Computed values

formula, space group, functional, result
rhombohedral potassium thallium terbium bromide KTl2TbBr6, No. 146, r2SCAN+rVV10, mean Bader atomic volume of potassium 21.1 Å³; mean Bader atomic volume of thallium 35.4 Å³; mean Bader atomic volume of terbium 16.5 Å³; mean Bader atomic volume of bromine 41.8 Å³
orthorhombic chromium uranium vanadium oxide Cr2UVO8, No. 65, DFT-HSE06, calculated E_g 1.91 eV
cubic MgPdAgAl intermetallic, No. 216, DFT-r2SCAN, V/N 15.8 Å3/atom
orthorhombic niobium beryllium boride Nb2BeB, No. 38, DFT-r2SCAN, plasma frequency ω_p 4.65 eV; Fermi-surface rms average of v_F 5.00 ×10⁵ m/s; bulk resistivity × electron mean free path 12.0 ×10⁻¹⁶ Ω m²; minimum plasma energy ħω_p 3.82 eV; highest plasma frequency ω_p in any direction 5.84 eV; electrical resistivity times electron mean free path (ρ·λ) for transport along the best axis 7.81 ×10⁻¹⁶ Ω m²
RhCuAl2, Cmme, DFT-r2SCAN, V/N 13.2 Å3/atom
NbFe6Al6, Immm, DFT-r2SCAN, zz component of the Nb electric-field-gradient tensor in its principal axis system -1.89 ×10²¹ V/m²; (V_xx − V_yy)/V_zz at the Nb site 0.74; absolute value of eQV_zz/h at the niobium nucleus 14.6 MHz; frequency of the uppermost Nb NQR line 2.33 MHz
orthorhombic thulium copper oxide Tm2Cu2O5, No. 33, DFT-r2SCAN, m_e*[010] 5.1 m0; electron mass parallel to the a-axis 8.6 m0
triclinic C42H30N2O2, No. 2, r2SCAN+rVV10, formation energy per atom 0.05 eV per atom
triclinic BaBi6O4(PO4)4, No. 2, DFT-r2SCAN, bulk elastic modulus 63 GPa
cubic copper magnesium oxide CuMg31O32, No. 221, DFT-r2SCAN, effective valence band density of states (300 K) 5.5e+20 per cm³; energy separation to the next valence band of the same spin 1.20 eV; E_VBM − E_VBM(opposite spin) 0.51 eV
CaPbBr4, P2/m, DFT-HSE06, calculated E_g 4.13 eV
orthorhombic RbIBr3, No. 59, DFT-HSE06, calculated E_g (with SOC) 0.00 eV